SrCd2 (space group Imma) was studied in r²SCAN (remark: metallic, and in good metals electrons carry most of the heat), where its K/G equals 2.34, its longitudinal sound velocity v<sub>L</sub> equals 3.07 km/s, its speed of sound (transverse waves) equals 1.60 km/s, its Debye-averaged speed of sound equals 1.79 km/s, its Θ<sub>D</sub> equals 174 K and its minimum phonon thermal conductivity equals 0.37 W/mK.
Within r²SCAN, In<sub>3</sub>Cu<sub>2</sub>La (space group #191) (remark: metallic, and in good metals electrons carry most of the heat) is found to have a K/G of 1.91, a longitudinal sound velocity v<sub>L</sub> of 4.09 km/s, a speed of sound (transverse waves) of 2.27 km/s, a Debye-averaged speed of sound of 2.53 km/s, a Θ<sub>D</sub> of 271 K and a minimum phonon thermal conductivity of 0.62 W/mK.
Within r²SCAN, Ga<sub>3</sub>IrLa<sub>3</sub>Si<sub>2</sub> (space group #189) (remark: metallic, and in good metals electrons carry most of the heat) is found to have a K/G of 1.95, a longitudinal sound velocity v<sub>L</sub> of 4.32 km/s, a speed of sound (transverse waves) of 2.38 km/s, a Debye-averaged speed of sound of 2.66 km/s, a Θ<sub>D</sub> of 282 K and a minimum phonon thermal conductivity of 0.64 W/mK.
Within r²SCAN, CaAu2ZnGa2 (space group P-3m1) (remark: metallic, and in good metals electrons carry most of the heat) is found to have a K/G of 3.26, a longitudinal sound velocity v<sub>L</sub> of 3.47 km/s, a speed of sound (transverse waves) of 1.62 km/s, a Debye-averaged speed of sound of 1.82 km/s, a Θ<sub>D</sub> of 202 K and a minimum phonon thermal conductivity of 0.52 W/mK.
MgRh3Ga2 (space group P-3m1) was studied in r²SCAN (remark: metallic, and in good metals electrons carry most of the heat), where its K/G equals 1.97, its longitudinal sound velocity v<sub>L</sub> equals 5.73 km/s, its speed of sound (transverse waves) equals 3.15 km/s, its Debye-averaged speed of sound equals 3.52 km/s, its Θ<sub>D</sub> equals 437 K and its minimum phonon thermal conductivity equals 1.2 W/mK.
In<sub>2</sub>TeSe<sub>2</sub> (space group #109) was studied in r2SCAN+rVV10, where its K/G equals 1.58, its longitudinal sound velocity v<sub>L</sub> equals 2.57 km/s, its speed of sound (transverse waves) equals 1.51 km/s, its Debye-averaged speed of sound equals 1.67 km/s, its Θ<sub>D</sub> equals 154 K and its minimum phonon thermal conductivity equals 0.30 W/mK.
Within r²SCAN, Ba12Cu6Al (space group Im-3) (remark: metallic, and in good metals electrons carry most of the heat) is found to have a K/G of 1.50, a longitudinal sound velocity v<sub>L</sub> of 2.40 km/s, a speed of sound (transverse waves) of 1.42 km/s, a Debye-averaged speed of sound of 1.58 km/s, a Θ<sub>D</sub> of 138 K and a minimum phonon thermal conductivity of 0.25 W/mK.
CaNi2Zn2 (space group I4/mmm) was studied in r²SCAN (remark: metallic, and in good metals electrons carry most of the heat), where its K/G equals 3.10, its longitudinal sound velocity v<sub>L</sub> equals 4.58 km/s, its speed of sound (transverse waves) equals 2.17 km/s, its Debye-averaged speed of sound equals 2.45 km/s, its Θ<sub>D</sub> equals 288 K and its minimum phonon thermal conductivity equals 0.77 W/mK.
Nb<sub>2</sub>Mn<sub>4</sub>O<sub>9</sub> (space group #165) was studied in r2SCAN+U, where its K/G equals 2.89, its longitudinal sound velocity v<sub>L</sub> equals 6.60 km/s, its speed of sound (transverse waves) equals 3.21 km/s, its Debye-averaged speed of sound equals 3.61 km/s, its Θ<sub>D</sub> equals 473 K and its minimum phonon thermal conductivity equals 1.4 W/mK.
Within r²SCAN, Bi<sub>2</sub>ZnHf<sub>6</sub> (space group #189) (remark: metallic, and in good metals electrons carry most of the heat) is found to have a K/G of 1.90, a longitudinal sound velocity v<sub>L</sub> of 3.87 km/s, a speed of sound (transverse waves) of 2.15 km/s, a Debye-averaged speed of sound of 2.40 km/s, a Θ<sub>D</sub> of 255 K and a minimum phonon thermal conductivity of 0.58 W/mK.
Ti5ZnSb3 (space group P63/mcm) was studied in r²SCAN (remark: metallic, and in good metals electrons carry most of the heat), where its K/G equals 1.58, its longitudinal sound velocity v<sub>L</sub> equals 5.75 km/s, its speed of sound (transverse waves) equals 3.37 km/s, its Debye-averaged speed of sound equals 3.73 km/s, its Θ<sub>D</sub> equals 427 K and its minimum phonon thermal conductivity equals 1.0 W/mK.
La3Pd4Au2 (space group C2/m) was studied in r²SCAN (remark: metallic, and in good metals electrons carry most of the heat), where its K/G equals 6.08, its longitudinal sound velocity v<sub>L</sub> equals 3.23 km/s, its speed of sound (transverse waves) equals 1.19 km/s, its Debye-averaged speed of sound equals 1.35 km/s, its Θ<sub>D</sub> equals 141 K and its minimum phonon thermal conductivity equals 0.39 W/mK.
Within r²SCAN, Nb<sub>2</sub>TiZnO<sub>8</sub> (space group #3) is found to have a K/G of 2.76, a longitudinal sound velocity v<sub>L</sub> of 6.96 km/s, a speed of sound (transverse waves) of 3.44 km/s, a Debye-averaged speed of sound of 3.86 km/s, a Θ<sub>D</sub> of 516 K and a minimum phonon thermal conductivity of 1.6 W/mK.
Within r²SCAN, AlPd<sub>2</sub>La<sub>2</sub> (space group #71) (remark: metallic, and in good metals electrons carry most of the heat) is found to have a K/G of 3.24, a longitudinal sound velocity v<sub>L</sub> of 3.95 km/s, a speed of sound (transverse waves) of 1.85 km/s, a Debye-averaged speed of sound of 2.08 km/s, a Θ<sub>D</sub> of 217 K and a minimum phonon thermal conductivity of 0.52 W/mK.
Within r²SCAN, CdLi<sub>2</sub>SiO<sub>4</sub> (space group #62) is found to have a K/G of 2.10, a longitudinal sound velocity v<sub>L</sub> of 5.96 km/s, a speed of sound (transverse waves) of 3.22 km/s, a Debye-averaged speed of sound of 3.59 km/s, a Θ<sub>D</sub> of 480 K and a minimum phonon thermal conductivity of 1.4 W/mK.
hexagonal NiSe (space group P63/mmc) was studied in r²SCAN, where its K/G equals 2.28, its longitudinal sound velocity v<sub>L</sub> equals 4.64 km/s, its speed of sound (transverse waves) equals 2.44 km/s, its Debye-averaged speed of sound equals 2.73 km/s, its Θ<sub>D</sub> equals 322 K and its minimum phonon thermal conductivity equals 0.83 W/mK.
Within r²SCAN, Au<sub>3</sub>Ca<sub>4</sub>Ge (space group #25) (remark: metallic, and in good metals electrons carry most of the heat) is found to have a K/G of 2.41, a longitudinal sound velocity v<sub>L</sub> of 3.43 km/s, a speed of sound (transverse waves) of 1.77 km/s, a Debye-averaged speed of sound of 1.99 km/s, a Θ<sub>D</sub> of 202 K and a minimum phonon thermal conductivity of 0.45 W/mK.
Within r2SCAN+U, Ag2MgCoF6 (space group P21/c) is found to have a K/G of 3.39, a longitudinal sound velocity v<sub>L</sub> of 4.90 km/s, a speed of sound (transverse waves) of 2.26 km/s, a Debye-averaged speed of sound of 2.54 km/s, a Θ<sub>D</sub> of 328 K and a minimum phonon thermal conductivity of 0.99 W/mK.
Within r2SCAN+rVV10, Bi<sub>2</sub>AuBa<sub>2</sub> (space group #12) (remark: metallic, and in good metals electrons carry most of the heat) is found to have a K/G of 1.82, a longitudinal sound velocity v<sub>L</sub> of 2.74 km/s, a speed of sound (transverse waves) of 1.54 km/s, a Debye-averaged speed of sound of 1.71 km/s, a Θ<sub>D</sub> of 155 K and a minimum phonon thermal conductivity of 0.30 W/mK.
AuIrBa<sub>2</sub>Ge (space group #129) was studied in r²SCAN (remark: metallic, and in good metals electrons carry most of the heat), where its K/G equals 2.81, its longitudinal sound velocity v<sub>L</sub> equals 2.59 km/s, its speed of sound (transverse waves) equals 1.27 km/s, its Debye-averaged speed of sound equals 1.43 km/s, its Θ<sub>D</sub> equals 135 K and its minimum phonon thermal conductivity equals 0.29 W/mK.
Within r²SCAN, AlVGe (space group #153) (remark: metallic, and in good metals electrons carry most of the heat) is found to have a K/G of 1.45, a longitudinal sound velocity v<sub>L</sub> of 6.32 km/s, a speed of sound (transverse waves) of 3.79 km/s, a Debye-averaged speed of sound of 4.19 km/s, a Θ<sub>D</sub> of 511 K and a minimum phonon thermal conductivity of 1.3 W/mK.
Within r2SCAN+rVV10, Bi<sub>2</sub>CoLa<sub>4</sub> (space group #139) (remark: metallic, and in good metals electrons carry most of the heat) is found to have a K/G of 1.98, a longitudinal sound velocity v<sub>L</sub> of 3.48 km/s, a speed of sound (transverse waves) of 1.91 km/s, a Debye-averaged speed of sound of 2.13 km/s, a Θ<sub>D</sub> of 200 K and a minimum phonon thermal conductivity of 0.41 W/mK.
Within r²SCAN, Sn<sub>3</sub>AlIr<sub>4</sub>La<sub>2</sub> (space group #115) (remark: metallic, and in good metals electrons carry most of the heat) is found to have a K/G of 4.46, a longitudinal sound velocity v<sub>L</sub> of 4.00 km/s, a speed of sound (transverse waves) of 1.66 km/s, a Debye-averaged speed of sound of 1.88 km/s, a Θ<sub>D</sub> of 202 K and a minimum phonon thermal conductivity of 0.53 W/mK.
CrO<sub>5</sub>P (space group #9) was studied in r2SCAN+U, where its K/G equals 1.43, its longitudinal sound velocity v<sub>L</sub> equals 5.74 km/s, its speed of sound (transverse waves) equals 3.45 km/s, its Debye-averaged speed of sound equals 3.82 km/s, its Θ<sub>D</sub> equals 503 K and its minimum phonon thermal conductivity equals 1.4 W/mK.